## GdCo2SiP in #107
r²SCAN results
m(Gd): 7.02 μ_B
m(Co): 0.71 μ_B
m(Si): -0.03 μ_B

## MgNi2Sn in #194
r²SCAN results
remark: metallic, and in good metals electrons carry most of the heat
K/μ: 2.01
longitudinal wave velocity: 5.30 km s⁻¹
v_t: 2.90 km s⁻¹
average elastic wave velocity v_m: 3.23 km s⁻¹
Debye temp.: 392 K
amorphous limit of the lattice thermal conductivity: 1.0 W/(m·K)

## Na2Ce(CO3)(PO4) in #11
r²SCAN+U results
P 3p PDOS per atom integrated over occupied states: 1.0
VBM-referenced center of mass of the occupied P 3p partial DOS: -7.28 eV
O 2p PDOS per atom integrated over occupied states: 4.9
VBM-referenced center of mass of the occupied O 2p partial DOS: -4.82 eV

## Cu2MgAsSe4 in #121
r²SCAN results
shortest Cu–Se bond length: 2.40 Å
shortest As–Se bond length: 2.53 Å
shortest Mg–Se bond length: 2.59 Å

## Sc10Ge3Si3 in #189
r²SCAN results
ΔH_f: -0.86 eV/atom

## LiCe3S6 in #36
r²SCAN results
n-type DOS effective mass: 22 m₀
effective DOS N_c (T = 300 K): 2.6e+21 cm⁻³
energy offset of the next same-spin conduction band: 0.10 eV
hole DOS effective mass: 28 m₀
effective density of states for holes at room temperature: 3.7e+21 cm⁻³
energy separation to the next valence band of the same spin: 0.65 eV

## La3Ga2Sn2 in Immm
r²SCAN results
ΔH_f: -0.85 eV/atom

## Sc4TiPt5 in #123
r²SCAN results
remark: metallic, and in good metals electrons carry most of the heat
K/μ: 3.94
longitudinal wave velocity: 4.23 km s⁻¹
v_t: 1.84 km s⁻¹
average elastic wave velocity v_m: 2.08 km s⁻¹
Debye temp.: 239 K
amorphous limit of the lattice thermal conductivity: 0.66 W/(m·K)

## FePtO4 in #109
r²SCAN+U results
optical reflectivity R at 450 nm: 26 %
optical reflectivity R at 550 nm: 28 %
optical reflectivity R at 633 nm: 21 %
optical reflectivity R at 650 nm: 20 %

## TlLa2AgS4 in #63
r²SCAN+rVV10 results
energy separation between the two highest valence bands: 0.04 eV

## LaCu4GeP2 in #129
r²SCAN results
unscreened plasma frequency: 4.35 eV
rms electron group velocity at E_F: 6.46 ×10⁵ m/s
λ × ρ_0: 17.8 ×10⁻¹⁶ Ω m²
minimum plasma frequency: 4.16 eV
largest principal plasma frequency: 4.44 eV
product of bulk resistivity and mean free path (ρ_0λ) along the optimal axis: 17.4 ×10⁻¹⁶ Ω m²

## C14H17ClN2 in #2
r²SCAN+rVV10 shifted to the HSE06 gap results
n_∞: 1.75
optical permittivity ε_opt: 3.08
real refractive index (589 nm): 1.79
double refraction at long wavelengths: 0.145
Δn(589 nm): 0.162
Abbe number V_d: 29

## EuDyCuS3 in #62
r²SCAN results
magnitude of e²qQ/h at the Cu site: 6.08 MHz
Cu NQR frequency ν_NQR (highest line): 3.14 MHz

## RbHg2AuCl8 in #2
r²SCAN+rVV10 results
distance to the convex hull: 52 meV per atom
cohesive energy per atom: 2.35 eV/atom
mass density: 4.53 g cm⁻³
formation enthalpy with spin-orbit coupling: -0.966 eV/atom

## La5Y3Se8 in #166
r²SCAN+rVV10 results
C_abs/V of a small sphere in water (400–700 nm): 43 μm²/μm³
C_abs/V of a small sphere in water (700–1350 nm): 13 μm²/μm³

## C6H11N2O4P in #20
r²SCAN+rVV10 results
a-axis hole effective mass: 10 m₀
m_h* along b: 14 m₀
hole effective mass along the c axis: 20 m₀